InGaZnO4 in the amorphous state, Ga atom (neighbours O at 1.90, 1.90, 1.91 and 1.96 Å; H at 1.90 Å; nearest metal Ga at 3.10 Å; 1.9 Å from the defect) at an O vacancy holding one H (charge +1; as H on metal; the missing O was bonded to 1 In and 2 Ga; nearest metals Ga at 1.9 Å, Ga at 2.1 Å, In at 2.3 Å, Zn at 2.8 Å and Zn at 3.1 Å) by DFT-r2SCAN (remark: not checked against measurements; a learned potential made the glass; includes a lasting rearrangement of the glass; without the cell's charged background, about 0.2 eV higher per unit of positive charge; with the core hole its sign may differ) => Ga 1s BE shift (initial state only) vs. mean Ga BE of the defect-free film 0.21 eV, initial-state gallium 1s core-electron binding energy minus that of the same atom without the defect -0.02 eV